Simulation summary

Q: What does r²SCAN give for a vacancy of O in rutile SnO2 (P42/mnm) (in its lowest form at each charge) (remark: the supercell may bias an open shell's anisotropy; not checked against measurements)?
A: The sensitivity of the defect formation energy to biaxial tensile strain in the (001) plane, charge state +1, electron chemical potential at the VBM is -6 meV/% and the strain derivative of the defect formation energy under uniaxial tension along [100], charge state +1, Fermi level at the VBM is -1 meV/%.

Q: What does r²SCAN give for an Os substitutional on In in bixbyite In2O3 (most stable geometry for each charge state) (remark: the supercell may bias an open shell's anisotropy; not checked against measurements)?
A: The (dE_f/dε_∥)_min over orientations, (001) biaxial strain, tension positive, q = +1, EF = E_VBM is 32 meV/%, the biaxial strain coefficient of the defect formation energy ((001) plane, tensile positive), highest value over all orientations, charge state +1, Fermi energy at the valence-band edge is 59 meV/%, the strain sensitivity of the defect formation energy under [110] uniaxial tensile stress, signed minimum over orientations (q = +1, Fermi level at VBM) is 2 meV/% and the strain coefficient of the formation energy (tension positive) for uniaxial loading along [110] with free lateral relaxation, most positive over orientations, charge +1, Fermi level at EV is 24 meV/%.

Q: What does DD-r²SCAN give for an Os substitutional on Hf in m-HfO2 (most stable geometry for each charge state) (remark: the supercell may bias an open shell's anisotropy; not checked against measurements)?
A: The sensitivity of the defect formation energy to biaxial tensile strain in the (001) plane, charge state +1, electron chemical potential at the VBM is 141 meV/% and the strain derivative of the defect formation energy under uniaxial tension along [100], charge state +1, Fermi level at the VBM is 44 meV/%.

Q: What does HSE give for Se on O's site in monoclinic ZrO2 (P21/c) (in its lowest form at each charge) (remark: the supercell may bias an open shell's anisotropy; not checked against measurements)?
A: The sensitivity of the defect formation energy to biaxial tensile strain in the (001) plane, charge state -1, electron chemical potential at the VBM is -385 meV/% and the strain derivative of the defect formation energy under uniaxial tension along [100], charge state -1, Fermi level at the VBM is -68 meV/%.